crystal, case, method, remark, net AIM charge on the molecule [e], molecular bond length [angstrom], largest single-atom displacement of the glass network [angstrom], deformation energy of the glass [eV], residual strain energy after gas removal [eV]
densified amorphous SiO2, "one Cl2 molecule, at one cell's lowest site, centred 2.53 Å from the nearest atom of the undisturbed glass, closest contact Cl to O 2.89 Å, at rest", r²SCAN+rVV10, "the glass is a bond-switching model; for the intact gas, which may also react with the glass", 0.01, 1.971, 1.06, 0.16, 0.09